Calculated properties

PBEsol on r2SCAN geometries gives interstitial Ge in amorphous InGaZnO4 (charge state q = +4, arithmetic mean over cells) (remark: not checked against measurements; a learned potential made the glass; a saddle is unconfirmed; charge or spin leaves the guest in some cells; a lower path may be missing) a barrier for 10 Å migration out of its deepest site of 4.94 eV.